Computed values

According to PBEsol, Mg1 O6 Zn5 in C2 has a harmonic mean of the directional hole effective masses of 0.522 m_e, an arithmetic mean of the Voigt and Reuss shear moduli of 40.55 GPa and a VRH Young's modulus of 111.0 GPa.

At the PBEsol level, Al1 B2 Ga1 N4 in Amm2 shows an average high-frequency dielectric constant of 5.159 and a long-wavelength index of refraction (isotropic average) of 2.271.

At the PBE level, Ge7C in P-43m shows a ρ of 5.255 g cm⁻³, an average nearest-neighbor distance of 2.256 Å, a lattice parameter a of 5.479 Å, an average distance between C and its 4 nearest neighbours of 2.132 Å and an average distance between Ge and its 4 nearest neighbours of 2.416 Å.

According to PBE, Pd1 Si2 Ti1 in Pmc21 has an enthalpy of formation of -0.49 eV/atom.

At the vdW-DF-cx level, the (010) surface of TaNbAsP in Imm2 (3.4 Å film) (remark: doubtful: it includes the strain energy of another functional's geometry) shows a surface formation energy of 2.21 J m⁻².

According to vdW-DF-C09, Al2 In1 O6 Sc1 in R3 has a theoretical maximum bandgap in the neighbourhood of the Fermi energy of 3.297 eV and a theoretical gap between the highest occupied and lowest unoccupied levels of 3.297 eV.

At the LDA level, Cs1 Na2 in P63/mmc shows a cell volume per atom of 48.7 Å³/atom.

According to LDA, neutral Ge on the Si site (GeSi) in Co3 Ge1 Si2 Ti3 in P31m (27-atom cell, μi = μi(pure element)) (remark: doubtful: it includes the strain energy of another functional's geometry) has a defect formation enthalpy ΔHf of 0.40 eV.

According to PBEsol, a sheet of Mo3 Se1 Te5 has an enthalpy of formation of -0.34 eV/atom.

At the PBE level, In3Sb2As in P21 shows a theoretical gap between the highest occupied and lowest unoccupied levels of 0.000 eV.

At the PBE level, a (0001) film of Pb (about 12 Å thick) shows a work function Φ of 3.69 eV.

According to rVV10, a sheet of Ge1 Mg1 O4 Sn2 in Pm (2-layer-thick film) (remark: doubtful) has an ionization potential of 4.39 eV.